Computed values

Within ωB97X-D3(BJ), gaseous Lu(OH) (name: hydroxolutetium) is found to have a Hirshfeld charge of the lutetium atom of 0.28 e and a Hirshfeld charge on the OH ligand of -0.28 e.
Within ωB97X-D3(BJ), gaseous LuBr3⁺ (doublet, cation of: lutetium tribromide) is found to have a Hirshfeld charge of the lutetium atom of 0.96 e, a least positive bromine partial atomic charge (Hirshfeld) of -0.12 e, a most positive stockholder (Hirshfeld) charge of any Br atom of 0.08 e, a Hirshfeld spin population ρ_spin(Lu) of 0.01, a lowest Hirshfeld spin population on a single Br atom of 0.00 and a maximum Hirshfeld spin population ρs(Br) of 0.49.
Within ωB97X-D3(BJ), gaseous LuCl3⁺ (doublet, cation of: lutetium trichloride) is found to have a Hirshfeld charge of the lutetium atom of 1.08 e, a least positive chlorine partial atomic charge (Hirshfeld) of -0.16 e, a most positive stockholder (Hirshfeld) charge of any Cl atom of 0.04 e, a Hirshfeld spin population ρ_spin(Lu) of 0.01, a lowest Hirshfeld spin population on a single Cl atom of 0.00 and a maximum Hirshfeld spin population ρs(Cl) of 0.50.
gaseous LuMe2⁻ (singlet, anion of: dimethyllutetium) was studied in ωB97X-D3(BJ), where its Hirshfeld charge of the lutetium atom equals -0.10 e and its Hirshfeld charge q(CH3) of each methyl ligand equals -0.45 e.
gaseous LuBr⁺ (doublet, cation of: lutetium monobromide) was studied in ωB97X-D3(BJ), where its Hirshfeld charge of the lutetium atom equals 1.09 e, its Hirshfeld charge of the bromine atom equals -0.09 e, its Hirshfeld spin population ρ_spin(Lu) equals 0.96 and its Hirshfeld spin population ρ_spin(Br) equals 0.04.
gaseous LuF2⁺ (singlet, cation of: lutetium difluoride) was studied in ωB97X-D3(BJ), where its Hirshfeld charge of the lutetium atom equals 1.55 e and its per-atom F Hirshfeld charge equals -0.28 e.
gaseous LuCl (name: lutetium monochloride) was studied in ωB97X-D3(BJ), where its Hirshfeld charge of the lutetium atom equals 0.30 e and its Hirshfeld charge of the chlorine atom equals -0.30 e.
gaseous Lu(OH)⁺ (doublet, cation of: hydroxolutetium) was studied in ωB97X-D3(BJ), where its Hirshfeld charge of the lutetium atom equals 1.17 e, its Hirshfeld charge on the OH ligand equals -0.17 e, its Hirshfeld spin population ρ_spin(Lu) equals 0.98 and its integrated spin density on the OH ligand (Hirshfeld partitioning) equals 0.02.
gaseous LuCl⁺ (doublet, cation of: lutetium monochloride) was studied in ωB97X-D3(BJ), where its Hirshfeld charge of the lutetium atom equals 1.14 e, its Hirshfeld charge of the chlorine atom equals -0.14 e, its Hirshfeld spin population ρ_spin(Lu) equals 0.97 and its Hirshfeld spin population ρ_spin(Cl) equals 0.03.